CCSD(T)//ωB97X-D3(BJ) gives the gas-phase dissociative electron attachment e⁻ + RuMeCl → RuCl⁻ + CH3 (remark: not checked against measurements; a ground state's spin is unsure) a thermochemical threshold energy at 0 K of 0.77 eV.

PBE0-D3(BJ)//ωB97X-D3(BJ) predicts that gas-phase dissociative attachment (e + Ir(O2CH)3 → O2CH⁻ + Ir(O2CH)2) (remark: not checked against measurements) has a thermochemical threshold energy at 0 K of -0.07 eV.

r2SCAN-D4//ωB97X-D3(BJ) predicts that the gas-phase DEA reaction FeI2(CO)3 + e⁻ → FeI(CO)3⁻ + I (remark: not checked against measurements; a ground state's spin is unsure) has a thermochemical threshold energy at 0 K of -1.65 eV.

CCSD(T)//ωB97X-D3(BJ) predicts that the gas-phase dissociative electron attachment e⁻ + HfCl(OMe)2 → HfCl(OMe) + OCH3⁻ (remark: not checked against measurements; the spin-orbit correction may lower a closed shell slightly too much) has a thermochemical threshold energy at 0 K of 3.45 eV.

ωB97M-V//ωB97X-D3(BJ) predicts that the gas-phase dissociative electron attachment e⁻ + B(CF3)3 → B(CF3)2⁻ + CF3 (remark: not checked against measurements; a ground state's spin is unsure) has a thermochemical threshold energy at 0 K of 2.34 eV.

PBE0-D3(BJ)//ωB97X-D3(BJ) predicts that the gas-phase dissociative ionization e⁻ + Mo(EtCp)(CO)2(NO) → Mo(EtCp)(CO)(NO) + CO⁺ + 2 e⁻ (remark: not checked against measurements) has a thermochemical threshold energy at 0 K of 16.30 eV.

B2GP-PLYP-D3(BJ)//ωB97X-D3(BJ) predicts that the gas-phase dissociative ionization e⁻ + InMe2(OSiMe3) → InMe(OSiMe3)⁺ + CH3 + 2 e⁻ (remark: not checked against measurements) has a thermochemical threshold energy at 0 K of 8.97 eV.

B2GP-PLYP-D3(BJ)//ωB97X-D3(BJ) predicts that the gas-phase ion-pair formation e⁻ + 1,4-C6H4F2 → C6H3F2⁺ (SMILES Fc1[c]cc(F)cc1) + H⁻ + e⁻ (parent molecule: 1,4-difluorobenzene) (remark: not checked against measurements) has a thermochemical threshold energy at 0 K of 13.56 eV.

r2SCAN-D4//ωB97X-D3(BJ) predicts that the gas-phase dissociative ionization e⁻ + Ga(SiMe3)Cl2 → Ga(SiMe3)Cl⁺ (rearranged) + Cl + 2 e⁻ (remark: not checked against measurements) has a thermochemical threshold energy at 0 K of 9.96 eV.

r2SCAN-D4//ωB97X-D3(BJ) predicts that the formation of the IrO⁺/Br⁻ ion pair in electron collisions with free IrOBr molecules (remark: not checked against measurements) has a thermochemical threshold energy at 0 K of 9.59 eV.

B2GP-PLYP-D3(BJ)//ωB97X-D3(BJ) predicts that the gas-phase dissociative ionization e⁻ + IrCp(CO)(NMe3) → IrCp(CO)⁺ + NMe3 + 2 e⁻ (remark: not checked against measurements) has a thermochemical threshold energy at 0 K of 8.91 eV.

PBE0-D3(BJ)//ωB97X-D3(BJ) predicts that the gas-phase dissociative ionization e⁻ + CH2SiMe3 → CH3Si(CH2)CH3⁺ + CH3 + 2 e⁻ (parent molecule: trimethylsilylmethyl radical) (remark: not checked against measurements) has a thermochemical threshold energy at 0 K of 9.92 eV.

ωB97M-V//ωB97X-D3(BJ) gives the formation of the AsH2⁺/I⁻ ion pair in electron collisions with free AsH2I molecules (remark: not checked against measurements) a thermochemical threshold energy at 0 K of 8.33 eV.

ωB97M-V//ωB97X-D3(BJ) gives the RuHCl2⁺ + Cl + 2e⁻ channel in electron ionization of gaseous RuHCl3 (remark: not checked against measurements; a ground state's spin is unsure) a thermochemical threshold energy at 0 K of 12.14 eV.

ωB97M-V//ωB97X-D3(BJ) predicts that the gas-phase ion-pair formation e⁻ + Zr(NMe2)(OH) → Zr(OH)⁺ + NMe2⁻ + e⁻ (remark: not checked against measurements; a ground state's spin is unsure; spin-contaminated) has a thermochemical threshold energy at 0 K of 9.42 eV.

PBE0-D3(BJ)//ωB97X-D3(BJ) gives the gas-phase dissociative ionization e⁻ + CH2FCH2 → CH2FCH + H⁺ + 2 e⁻ (parent molecule: 2-fluoroethyl radical) (remark: not checked against measurements; a ground state's spin is unsure) a thermochemical threshold energy at 0 K of 18.17 eV.

ωB97M-V//ωB97X-D3(BJ) gives the gas-phase dissociative electron attachment e⁻ + AsCl2(NHtBu) → AsCl(NHtBu)⁻ + Cl (remark: not checked against measurements) a thermochemical threshold energy at 0 K of 1.90 eV.

ωB97M-V//ωB97X-D3(BJ) gives the gas-phase dissociative ionization e⁻ + Ir(hfac)(CO)2 → Ir(CO)2 + hfac⁺ (rearranged) + 2 e⁻ (hfac: hexafluoroacetylacetonato) (remark: not checked against measurements) a thermochemical threshold energy at 0 K of 14.52 eV.

CCSD(T)//ωB97X-D3(BJ) predicts that the gas-phase dissociative ionization e⁻ + V(NH2)2 → V(NH2) + NH2⁺ + 2 e⁻ (remark: not checked against measurements) has a thermochemical threshold energy at 0 K of 15.03 eV.

CCSD(T)//ωB97X-D3(BJ) gives the gas-phase dissociative ionization e⁻ + RhMe → Rh⁺ + CH3 + 2 e⁻ (remark: not checked against measurements; a ground state's spin is unsure; an atom's spin-orbit lowering may be too small) a thermochemical threshold energy at 0 K of 9.80 eV.

B2GP-PLYP-D3(BJ)//ωB97X-D3(BJ) gives the formation of the MnCl2⁺/Cl⁻ ion pair in electron collisions with free MnCl3 molecules (remark: not checked against measurements; spin-contaminated) a thermochemical threshold energy at 0 K of 8.94 eV.

PBE0-D3(BJ)//ωB97X-D3(BJ) predicts that the reaction SnCl2(C2H4)(g) + e⁻ → SnCl2⁻(g) + C2H4(g) (remark: not checked against measurements) has a thermochemical threshold energy at 0 K of -1.23 eV.

r2SCAN-D4//ωB97X-D3(BJ) predicts that the reaction GeH(CF3)(g) + e⁻ → GeH⁺(g) + CF3⁻(g) + e⁻ (remark: not checked against measurements) has a thermochemical threshold energy at 0 K of 8.99 eV.

r2SCAN-D4//ωB97X-D3(BJ) gives the reaction MgH(NH2)(g) + e⁻ → MgH⁺(g) + NH2⁻(g) + e⁻ (remark: not checked against measurements) a thermochemical threshold energy at 0 K of 9.93 eV.